Calculations on a-Ge0.41Si0.25Se0.29S0.05 with r2SCAN+rVV10 (remark: a learned potential made the glass; this method failed its lab check; its conductivities tend to be low) yield a κAF(600 K) of 0.249 W/mK.
Calculations on a-Sn0.41In0.29Ga0.23Zr0.07O1.74 with DFT (r2SCAN) (remark: a learned potential made the glass) yield a static dielectric constant of 14.968.
Calculations on a-Si0.56Al0.17Ge0.16Zr0.11O1.915 with r2SCAN+rVV10 (remark: a learned potential made the glass) yield a dielectric constant (electronic part) of 2.63 and a static dielectric constant of 6.25.
Calculations on amorphous Zr81Ti19 oxide with r2SCAN+rVV10 (remark: a learned potential made the glass; this method failed its lab check; its conductivities tend to be low) yield a κAF(100 K) of 0.497 W/mK, a κAF(150 K) of 0.720 W/mK, a κAF(200 K) of 0.879 W/mK, a κAF(250 K) of 0.991 W/mK, a κAF(400 K) of 1.16 W/mK and a κAF(500 K) of 1.22 W/mK.
With DFT (r2SCAN), we obtain for amorphous Ni0.54Pt0.28Al0.18 alloy (remark: a learned potential made the glass; some cells are partly ordered) a DC electrical resistivity at 300 K in the Kubo–Greenwood formalism of 93.5 uOhm cm.
Calculations on amorphous P5Se68S27 with r2SCAN+rVV10 (remark: a learned potential made the glass) yield a density ρ of 3.50 g/cm3.
Calculations on a-Al0.53B0.47O1.5 with r2SCAN+rVV10 (remark: a learned potential made the glass) yield a density ρ of 2.643 g/cm3, a Young's modulus E of 98.194 GPa, a mean number of nearest neighbours around a cation of 3.925, a mean bond length of 1.661 Å and an E_form of -2.880 eV atom⁻¹.
Calculations on a-Ga0.85Si0.15O1.575 with r2SCAN+rVV10 (remark: a learned potential made the glass) yield an average Born dynamical charge of gallium of 2.96 e, an average Born dynamical charge of oxygen of -1.92 e and an average Born dynamical charge of silicon of 3.29 e.
Calculations on amorphous Ti0.53Cu0.15Si0.32 alloy with DFT (r2SCAN) (remark: a learned potential made the glass) yield a harmonic vibrational heat capacity per unit mass at 500 K of 0.543 J/g·K and a harmonic vibrational heat capacity per unit mass at 600 K of 0.551 J/g·K.
With r2SCAN+rVV10, we obtain for a-SiCaOxNy (Si:Ca = 72:28, O:N = 83:17) (remark: a learned potential made the glass; this method failed its lab check; its conductivities tend to be low) a κAF(100 K) of 0.458 W/mK, a κAF(150 K) of 0.635 W/mK, a κAF(200 K) of 0.755 W/mK, a κAF(250 K) of 0.840 W/mK, a κAF(400 K) of 0.988 W/mK and a κAF(500 K) of 1.04 W/mK.
Calculations on interstitial Co in amorphous SiO2 (mean over sites) with hybrid DFT (HSE06) (remark: this method missed its lab check; a learned potential made the glass; HSE06 spreads holes too much in silica) yield an E_vert(0→+1) referenced to the valence band maximum of 2.89 eV and a vertical transition level (0 → +1), depth below the conduction band minimum of 4.60 eV.
Calculations on melt-quenched amorphous (In2O3)0.645(Ga2O3)0.173(SiO2)0.182 with r2SCAN+rVV10 (remark: a learned potential made the glass) yield a minimum thermal conductivity at 300 K (Cahill-Pohl model) of 0.93 W/mK, a high-temperature k_min from the Cahill model of 1.0 W/mK, a longitudinal wave velocity of 5.07 km s⁻¹ and a vT of 2.56 km s⁻¹.